DFT results

According to rev-vdW-DF2//r2SCAN+rVV10, the reaction O-H* + Ti(C5Me5)(OMe)3 → O-Ti(C5Me5)(OMe)2* + MeOH (first ligand exchange) on α-cristobalite SiO2(101) at a hydroxyl coverage of 4.9 nm⁻² (one OH per silanol Si) (1.63 nm² cell) (remark: not checked against measurements) has a reactant adsorption energy (negative if bound) of -1.17 eV, a ΔE from infinitely separated reactants to infinitely separated products of -0.94 eV, an overall reaction energy at the most favourable site found (isolated reactants → isolated products) of -1.08 eV, a reaction energy from isolated reactants to adsorbed products (before desorption) of -1.39 eV and an energy cost of releasing the product molecule from the surface into the gas phase of 0.44 eV.